| Formula | Symmetry | Case | Method | Remark | Result |
|---|---|---|---|---|---|
| monoclinic CdZn₂S₃ | Cm, No. 8 | Ag_Cd (site 2 of 2), 1/6 substitution | HSE06 | doubtful | M_tot per cell 0.998 Bohr magnetons |
| Al3As2Sb | P63mc | neutral Sb vacancy, 48-atom cell | PBEsol | doubtful: the moment doesn't fit the electron count, so bands are partly filled on this k-mesh | M_tot per cell 0.778 Bohr magnetons; maximum local spin moment 0.085 Bohr magnetons |
| monoclinic Ba₃WO₆ | P2₁/c, No. 14 | N_O (site 1 of 3), with 8.33% nitrogen | optB86b-vdW | - | M_tot per cell 1.001 Bohr magnetons; maximum local spin moment 0.510 Bohr magnetons |
| Sr2MnWO6 | P21/c | neutral Sr vacancy, 40-atom cell | PBEsol | not the ground state | M_tot per cell 18 Bohr magnetons; maximum local spin moment 3.905 Bohr magnetons |
| monoclinic Zn₃Mo₂O₉ | P2₁/m, No. 11 | Cu_Zn (site 3 of 3), 1/6 substitution | optB88-vdW+U | - | M_tot per cell 1 Bohr magnetons; maximum local spin moment 0.705 Bohr magnetons |
| orthorhombic MgCd₃Se₂Te₂ | Cmm2, No. 35 | Sb_Cd (site 1 of 2), 1/12 substitution | r2SCAN+D3(BJ) | - | M_tot per cell 1 Bohr magnetons; maximum local spin moment 0.328 Bohr magnetons |
| tetragonal Sr₂AlNbO₆ | I4/m, No. 87 | neutral V_Al, simulation box of 40 atoms | rMS-RPBEl | doubtful: the moment doesn't fit the electron count, so bands are partly filled on this k-mesh | M_tot per cell 2.572 Bohr magnetons; maximum local spin moment 0.360 Bohr magnetons |
| willemite-II Si3N4 | I-43d | neutral Si vacancy, 28-atom cell | PBEsol | - | M_tot per cell 4 Bohr magnetons; maximum local spin moment 0.232 Bohr magnetons |
| orthorhombic Li₂CdGeS₄ | Pmn2₁, No. 31 | neutral Li_Ge, simulation box of 32 atoms | TASK | - | M_tot per cell 0.998 Bohr magnetons; maximum local spin moment 0.242 Bohr magnetons |
| rhombohedral LiNbO₂ | R3m, No. 160 | Mo_Nb, 1/13 substitution | PBEsol | - | M_tot per cell 1 Bohr magnetons; maximum local spin moment 0.218 Bohr magnetons |
| tetragonal ordered PbSe₀.₅Te₀.₅ | I4₁/amd, No. 141 | neutral Se_Pb, simulation box of 32 atoms | LDA | doubtful: the moment doesn't fit the electron count, so bands are partly filled on this k-mesh | M_tot per cell 1 Bohr magnetons; maximum local spin moment 0.418 Bohr magnetons |
| hexagonal La₃MnGaS₇ | P6₃, No. 173 | neutral Oᵢ, simulation box of 24 atoms | PBEsol+SOC | not the ground state | M_tot per cell 9.992 Bohr magnetons; maximum local spin moment 4.190 Bohr magnetons; maximum on-site orbital magnetic moment (absolute value) 0.006 Bohr magnetons |
| orthorhombic ordered ZnSe₀.₇₅Te₀.₂₅ | Pmm2, No. 25 | Sb_Te, 1/4 substitution | LDA | doubtful | M_tot per cell 0.207 Bohr magnetons; maximum local spin moment 0.030 Bohr magnetons |
| triclinic Ba₂NiTe₄O₁₀Cl₂ | P1̄, No. 2 | N_O (site 5 of 5), 1/20 substitution | r2SCAN+rVV10 | - | M_tot per cell 3 Bohr magnetons; maximum local spin moment 1.627 Bohr magnetons |
| D019 Ni₃Al | - | neutral V_Ni, simulation box of 24 atoms | HSE06 | doubtful | M_tot per cell 6.263 Bohr magnetons |
| tetragonal SrCaCu₂F₈ | I4̄, No. 82 | neutral Hᵢ, simulation box of 24 atoms | r²SCAN | - | M_tot per cell 3 Bohr magnetons; maximum local spin moment 0.758 Bohr magnetons |
| orthorhombic LiZnCl₃ | Cmc2₁, No. 36 | Ga_Zn, 1/6 substitution | r2SCAN+D3(BJ) | - | M_tot per cell 1 Bohr magnetons; maximum local spin moment 0.319 Bohr magnetons |
| monoclinic RbAuI₄O₁₂ | C2, No. 5 | Sn_I (site 1 of 2), 1/8 substitution | LDA | doubtful | M_tot per cell 0.073 Bohr magnetons; maximum local spin moment 0.012 Bohr magnetons |
| monoclinic Hg₂Zn₂S₃Te | Pm, No. 6 | Sb_Te (next to 3 Hg and 1 Zn), 1/4 substitution | r²SCAN | doubtful | M_tot per cell 0.111 Bohr magnetons; maximum local spin moment 0.024 Bohr magnetons |
| zircon-type ZrSiO₄ | - | Zn_Zr, 1/6 substitution | PBEsol | doubtful: the moment doesn't fit the electron count, so bands are partly filled on this k-mesh | M_tot per cell 1.69 Bohr magnetons; maximum local spin moment 0.144 Bohr magnetons |
| trigonal Ga₅AlP₅As | P3m1, No. 156 | neutral V_Ga (site 1 of 5), simulation box of 48 atoms | PBEsol+SOC | doubtful | M_tot per cell 0.915 Bohr magnetons |
| monoclinic EuI₂ | - | S_I (4-fold site), 1/16 substitution | r²SCAN | - | M_tot per cell 55 Bohr magnetons; maximum local spin moment 6.909 Bohr magnetons |
| hexagonal AuCoO₂ | P6₃/mmc, No. 194 | neutral Co_Au, simulation box of 32 atoms | LC-ωPBE | - | M_tot per cell 2 Bohr magnetons |
| In4P3Sb | P1 | Sn substituting for Sb, 1 in 4 | PBEsol | doubtful | M_tot per cell 0.389 Bohr magnetons; maximum local spin moment 0.052 Bohr magnetons |